Calculated properties

compound, symmetry, case, functional, remark, result
wurtzite GaN, P63mc, "Be on Ga's site next to Sc on Ga's site, net spin 1 μB at charge 0 and 0 μB at charge -1", hybrid DFT (HSE06), from an extrapolated curve; such values missed their lab check, "Franck–Condon shift d_FC in charge state 0, from the geometry of charge state -1 0.97 eV; Huang–Rhys factor S for relaxation in charge state 0 from the geometry of charge state -1 26"
monoclinic HfO₂, -, "complex formed by O-site C and Hf-site Sn (CO–SnHf), on the O site with 3 Hf neighbours at a mean 2.08 Å, net spin 1 μB at charge +1 and 2 μB at charge 0", DD-r2SCAN, one charge is never the lowest (negative U); the spin is unsure; such values missed their lab check, "Franck–Condon shift d_FC in charge state +1, from the geometry of charge state 0 2.38 eV"
4H-SiC, P63mc, "Ti on Si's site next to a vacancy of Si, on the hexagonal site of Si and the quasi-cubic site of Si, net spin 2 μB at charge 0 and 3 μB at charge -1, in a metastable form at charge 0", hybrid DFT (HSE06), the same atoms are lower as another defect; may be a broken-symmetry spin state; the spin is unsure; the pair isn't bound at some charges; such values missed their lab check, "Franck–Condon shift d_FC in charge state 0, from the geometry of charge state -1 0.25 eV; Huang–Rhys factor S for relaxation in charge state 0 from the geometry of charge state -1 3.4; accepting-mode phonon energy ħΩ for charge state 0, along the 0/-1 configuration coordinate 59 meV; Franck–Condon shift d_FC in charge state -1, from the geometry of charge state 0 0.24 eV; Huang–Rhys factor S for relaxation in charge state -1 from the geometry of charge state 0 3.4; accepting-mode phonon energy ħΩ for charge state -1, along the 0/-1 configuration coordinate 59 meV"
Si, -, "complex formed by a Zn substitutional and C at an interstitial site (Zn_Si–Cᵢ), net spin 0 μB at charge 0 and 1 μB at charge -1, in a metastable form at charge 0", DD-r2SCAN, the same atoms are lower as another defect; such values missed their lab check, "Franck–Condon shift d_FC in charge state 0, from the geometry of charge state -1 0.06 eV; Huang–Rhys factor S for relaxation in charge state 0 from the geometry of charge state -1 2.1; accepting-mode phonon energy ħΩ for charge state 0, along the 0/-1 configuration coordinate 30 meV; Franck–Condon shift d_FC in charge state -1, from the geometry of charge state 0 0.06 eV; Huang–Rhys factor S for relaxation in charge state -1 from the geometry of charge state 0 2.2; accepting-mode phonon energy ħΩ for charge state -1, along the 0/-1 configuration coordinate 29 meV"
beta-Ga2O3, C2/m, "Ir on Ga's site, on the Ga site with 6 O neighbours at a mean 2.00 Å, net spin 1 μB at charge +1 and 0 μB at charge 0", DD-r2SCAN, such values missed their lab check, "Franck–Condon shift d_FC in charge state +1, from the geometry of charge state 0 0.82 eV; Huang–Rhys factor S for relaxation in charge state +1 from the geometry of charge state 0 14; accepting-mode phonon energy ħΩ for charge state +1, along the +1/0 configuration coordinate 53 meV; Franck–Condon shift d_FC in charge state 0, from the geometry of charge state +1 0.84 eV; Huang–Rhys factor S for relaxation in charge state 0 from the geometry of charge state +1 14; accepting-mode phonon energy ħΩ for charge state 0, along the +1/0 configuration coordinate 52 meV"